When LaCu3Si2 (P6/mmm) is calculated with r2SCAN meta-GGA, the formation energy is -0.3 eV/atom.